First-principles data

compound; space group; case; theory; remark; magnetic moment [μB per atom]
Ni4Au3 intermetallic; I4/mmm; (100) surface, 5.5 Å slab; DFT-HSE06; doubtful: the cells may be in different spin or electronic states, so their differences needn't come from the stated change; 0.55